Crystal, Symmetry, System, Functional, Remark, Result, observed
Ruddlesden-Popper Ba2SnO4, I4/mmm, "wavelength: 248, thickness: 2000, diameter: 50, bias: 3, gap: HSE06, bands: semilocal", "a photodiode's simulation (drift-diffusion, with HSE06's gap and AMSET on r2SCAN's bands)", -, photodetector bandwidth 3.37 GHz; QE at 248 nm 100 %; product of 3 dB bandwidth and QE 3.37 GHz; saturation current density J_sat 481.6 A/cm², -
spinel magnesium gallate, "Fd-3m, no. 227", temperature: 300, HSE, -, "phonon thermal conductivity in the direction of highest conductivity at 300 K from HSE06 Boltzmann transport calculations 22.40 W m-1 K-1; average isotopically pure lattice thermal conductivity at 300 K (BTE, HSE06) 22.66 W m-1 K-1; proportion of heat-carrying phonon scattering due to 4-phonon interactions at 300 K (Peierls-Boltzmann equation, HSE06 hybrid functional) 2.9 %; Λ at κ_cum/κL = 0.5 (HSE06 phonon BTE, 300 K) 151.4 nm; κph(300 K) along a from HSE06 Boltzmann transport calculations 22.40 W m-1 K-1; b-axis lattice thermal conductivity at 300 K (HSE06, phonon BTE) 22.40 W m-1 K-1", "thermal conductivity = 16.26 W/(m K) (spinel, single crystal, 298 K)"
As3 Cd3 Hg3 Se12 Sn1 Tl1, "P1, no. 1", -, r2SCAN+rVV10, -, "phonon thermal conductivity κph in the direction where it is highest, from the Boltzmann equation with r2SCAN at 300 K 0.27 W m-1 K-1", -
zirconium oxysulfide (ZrOS), "Pnma, no. 62", -, HSE, -, calculated minimum direct energy gap 2.76 eV; D_calc 5.27 g/cm^3; formation energy with respect to competing phases 131 meV/atom, ZrOS (phase not stated): density = 4.87 g/cm³
ScTi4N4, I4/m, -, r²SCAN, -, calculated VBM–CBM gap 0.00 eV, -
Ca1 N1 Na1, "Pnma, no. 62", -, r²SCAN, -, D_calc 2.58 g/cm^3; formation energy with respect to competing phases 91 meV/atom; cohesive energy Ec 3.13 eV per atom, -
NiZnAl4, P4/mmm, "(001) surface, no spin", r²SCAN, -, work function φ 4.00 eV, -
Ga2 Li1 N4 Ta1, "Pc, no. 7", -, "r2SCAN, for one domain at 0 K", -, magnitude of d33 along [001] 5.8 pC/N, -
Li3 Ni7 O11 Ti1, "P1, no. 1", (1 1 1) surface plane, r²SCAN, may be polar, E_surf 1.38 J/m^2, -
Rb2 S3 Sn2, "I2_13, no. 199", (1 1 0) surface plane, r2SCAN+rVV10, -, E_surf 0.30 J/m^2, -
RaMoO4, P21/c, -, r2SCAN+U, -, shear modulus G 21 GPa; elastic modulus 53 GPa, -
cubic potassium tantalate, -, (1 0 0) surface plane, r²SCAN, -, VBM depth below vacuum 4.65 eV, -
Mg2 O3 Ti1, "P-1, no. 2", (1 -1 1) surface plane, r²SCAN, -, E_surf 1.55 J/m^2, -
Ca3Mg2Al4Si4P2, C2/m, -, revTPSS, -, enthalpy of formation -0.51 eV per atom, -
Al14 Mg5 P24 Si5, "P1, no. 1", -, GGA-PBEsol, -, calculated minimum direct energy gap 1.85 eV, -
Al1 As1 Be4 Se4, "I-4, no. 82", "temperature: 300, grain: 20", r²SCAN, -, "phonon thermal conductivity κph in the direction where it is highest, from the Boltzmann equation with r2SCAN at 300 K 42.08 W m-1 K-1; isotope-pure κph at T = 300 K, averaged over directions (BTE, r2SCAN) 49.84 W m-1 K-1; four-phonon (4ph) share of scattering among the phonons responsible for heat transport at 300 K from the Peierls–Boltzmann equation in r2SCAN 6.1 %; mean free path above which phonons carry half of the heat at 300 K (Boltzmann transport, r²SCAN) 139.7 nm; κL along a at 300 K (BTE, r2SCAN) 39.85 W m-1 K-1; component of the lattice thermal conductivity tensor along b at 300 K (DFT-r2SCAN, BTE) 39.85 W m-1 K-1", -